{"formula": "Ag4 Sr5 Zn1", "sg": "P4/mmm, #123", "xc": "DFT (r2SCAN)", "partial DOS of Sr 4d states at EF per eV and Sr atom": 1.06, "partial DOS of Ag 4d states at EF per eV and Ag atom": 0.034, "partial DOS of Zn 3d states at EF per eV and Zn atom": 0.007}
{"formula": "Sr8Au2P", "sg": "P-1", "xc": "DFT (r2SCAN)", "mean Sr Bader volume [Å^3]": 38.1, "mean Au Bader volume [Å^3]": 56.5, "mean P Bader volume [Å^3]": 47.6}
{"formula": "K3 Po2", "sg": "C2/c, #15", "xc": "r2SCAN+rVV10", "heat of formation [eV atom⁻¹]": -0.97}
{"formula": "Ga1 Pd4 Sc1", "sg": "C2/m, #12", "xc": "DFT (r2SCAN)", "shear modulus μ [GPa]": 40.3, "modulus of elasticity in tension [GPa]": 111, "transverse contraction ratio": 0.38, "mass density [g/cm^3]": 9.65, "bulk modulus B [GPa]": 151, "elastic anisotropy (universal index)": 2.2}
{"formula": "Cr3 O24 S6 Zn1", "sg": "R3, #146", "xc": "r2SCAN+U", "zinc electric field gradient (Vzz) [×10²¹ V/m²]": 0.06, "EFG asymmetry parameter η at the Zn site": 0.00, "Zn quadrupolar coupling constant CQ (absolute value) [MHz]": 0.166, "position of the highest-frequency peak in the zinc NQR spectrum [MHz]": 0.050}
{"formula": "Pd1 Se1 Sn1", "sg": "Pca21, #29", "xc": "hybrid DFT (HSE06)", "calculated Eg [eV]": 0.00}
{"formula": "As4 Mo1 Ti1", "sg": "Cm, #8", "xc": "DFT (r2SCAN)", "C44 [GPa]": 115, "C55 [GPa]": 89.9, "C66 [GPa]": 84.9, "C15 [GPa]": 4.8, "C25 [GPa]": 14.3, "C35 [GPa]": -10.9}
{"formula": "Ba1 F5 Mn1", "sg": "P212121, #19", "xc": "r2SCAN+U", "first-order pressure coefficient of the electronic gap [meV/GPa]": -3.5, "calculated volumetric deformation potential of the energy gap [eV]": 0.15, "calculated rate of change of the minimum vertical gap with the natural logarithm of volume [eV]": -0.05, "d ln μ/d ln V of the magnetic moment μ": 0.02, "bulk modulus B [GPa]": 44.1}